First-principles data

rhombohedral La₂FeAlO₆ in R3̄, T/K = 600
functional: r2SCAN+U
lattice thermal conductivity: 2.2 W/(m K)
k_L (no isotope scattering): 2.2 W/(m K)
phonon thermal conductivity κ_ph in grains of size 100 nm: 2.1 W/(m K)
lattice thermal diffusivity α_L: 0.65 mm²/s
C_V: 3.35 MJ/(m³ K)
heat-capacity-weighted anharmonic phonon linewidth as a percentage of frequency: 6.9